First-principles data

Ti4V3Ni5 (Amm2); DFT (r2SCAN); resistivity × MFP, worst axis: 34.0 ×10⁻¹⁶ Ω m²
Zr₂Ru₁₂Si₇ (P6̄); DFT (r2SCAN); volume-normalised absorption cross-section of a small spherical particle in water over 400–700 nm: 12 μm²/μm³; volume-normalised absorption cross-section of a small spherical particle in water over 700–1350 nm: 4.4 μm²/μm³
C₁₈H₁₅BrF₃NO (P1); r2SCAN+rVV10; mean atoms-in-molecules (AIM) basin volume for C: 9.8 Å^3; mean atoms-in-molecules (AIM) basin volume for H: 6.3 Å^3; mean atoms-in-molecules (AIM) basin volume for O: 18.7 Å^3; mean atoms-in-molecules (AIM) basin volume for N: 13.5 Å^3; mean atoms-in-molecules (AIM) basin volume for Br: 37.0 Å^3; mean atoms-in-molecules (AIM) basin volume for F: 15.3 Å^3
UNi2Si2 (I4/mmm); DFT (r2SCAN); 6d orbital population per U atom (occupied states): 3.0; centre of gravity of the occupied U 6d states with respect to the Fermi energy: -3.40 eV; 5f orbital population per U atom (occupied states): 2.8; centre of gravity of the occupied U 5f states with respect to the Fermi energy: -0.93 eV; 3d orbital population per Ni atom (occupied states): 8.8; centre of gravity of the occupied Ni 3d states with respect to the Fermi energy: -2.44 eV